Calculated properties

Compound  Case  Method  Remark  Ga 1s binding energy shift without final-state effects, relative to the Ga average in the defect-free film [eV]  ΔE_B(Ga 1s, initial state) with respect to the same site in the defect-free cell [eV]
glassy InGaZnO₄  Ga atom (neighbours O at 1.82, 1.87 and 1.91 Å; H at 1.57 Å; nearest metal In at 2.91 Å; 1.57 Å from the defect) at interstitial H (charge -1; as H on metal; nearest metals Ga at 1.6 Å, In at 2.1 Å, In at 2.7 Å, Zn at 3.3 Å and In at 3.4 Å)  r²SCAN  not checked against measurements; a learned potential made the glass; usually not the lowest form at this charge; without the cell's charged background, about 0.2 eV higher per unit of positive charge; with the core hole its sign may differ  -0.19  0.07